AlNbCN in P3m1, O substituting for C, 1 in 9 / HSE06 / ΔE_sub: -4.34 eV
tetragonal ordered Hf0.25Zr0.5Ti0.25N in P4mm, niobium-for-zirconium substitution (Nb_{Zr}) (site 1 of 2), 1 in 8 / r2SCAN / ΔE_sub: 1.42 eV
cubic UNiSn in F-43m, zinc-for-nickel substitution (Zn_{Ni}), 1 in 8 / r2SCAN (remark: doubtful: the cells may be in different spin or electronic states, so their differences needn't come from the stated change) / ΔE_sub: -0.78 eV
LaMn2BSi2 in P4/mmm, Al substituting for Si, 1 in 8 / HSE06 (remark: doubtful: it includes the strain energy of another functional's geometry) / ΔE_sub: 0.12 eV